1. TlBaLaSi3O9 in P-1: r²SCAN heat of formation -3.05 eV atom⁻¹
2. ZnMoO4 in P2/c: r2SCANh heat of formation -1.97 eV atom⁻¹ [measured: ZnMoO4 (P-1): formation enthalpy -1139.7 kJ/mol]
3. HgGaF5 in C2/c, monoclinic: r²SCAN heat of formation -2.32 eV atom⁻¹
4. Ru2Si in I4/mmm, tetragonal: r²SCAN heat of formation -0.37 eV atom⁻¹
5. AsTe2 in C2, monoclinic: r2SCAN+rVV10 heat of formation 0.04 eV atom⁻¹
6. Li8Ag4BiSb3 in P-43m, cubic: r²SCAN heat of formation -0.47 eV atom⁻¹
7. SrAu2Ge2 in I4/mmm, tetragonal: r²SCAN heat of formation -0.51 eV atom⁻¹
8. Ba3Sr2In2Se6 in R-3m, rhombohedral: HSEsol heat of formation -1.82 eV atom⁻¹